Simulation summary

FeCo4Pd2Pt3 in Pmm2 by r²SCAN (remark: doubtful: it includes the strain energy of another functional's geometry) → E$_{mix}$ (ref. FeCo$_4$Pt$_5$ and FeCo$_4$Pd$_5$, both Pmmm) -3.479 meV atom⁻¹